Computed values

an O vacancy with added 2 F near the interface of nitrided SiO2 on the polar faces of 4H-SiC, 0.9 Å into the amorphous SiO2 from interface 1, the Si face, (0001), of 4H-SiC against nitrided SiO2; HISS (remark: one site in one model; shallow levels aren't counted); stable charge state across the 4H-SiC band gap 0.00 e
wurtzite aluminum nitride, complex formed by Al-site Li and Al-site Sc (LiAl–ScAl), charge -1, spin 1/2, about Cs symmetry, nucleus: N with 3 Al at 1.84 to 1.89 Å, 1 Li at 1.98 Å and 1 Sc at 2.78 Å, 3.35 Å from the atom with the most spin; DD-PBE0 on HSE06 geometries; ¹⁴N isotropic hyperfine coupling constant 2.37 MHz; nitrogen-14 anisotropic hyperfine parameter (A∥ − a)/2 1.40 MHz; ¹⁴N NQCC 1.03 MHz; spin-up minus spin-down electron count in the atom's Voronoi cell 0.025 electrons